Simulation summary

When an Y5Ru4Ni(101) slab (space group P4/mmm, #123) (13.2 Å film) is calculated with MACE-MPA-0 (machine-learned potential), the surface energy per unit area is 1.6 J m⁻². When a MnRhNiGa(110) slab (space group F-43m, #216) (6.2 Å film) is calculated with DFT-r2SCAN, the surface energy per unit area is 1.8 J m⁻². We ran DFT-HSE06 on a ScHfRhCo(110) slab (space group F-43m, #216) (8.9 Å film) and found that its DOS near E_F (about ±0.2 eV) is 0.415 states/eV per atom, its near-E_F spin polarization is 4.30 % and its maximum local spin moment is 1.736 μ_B. When a lead-for-tin substitution (PbSn) (site 1 of 2) in InSn3Te4 (space group P4/mmm, #123) (1 in 12) is calculated with r2SCAN+SOC (remark: doubtful: it includes the strain energy of another functional's geometry), the substitution energy E_sub is -0.3 eV.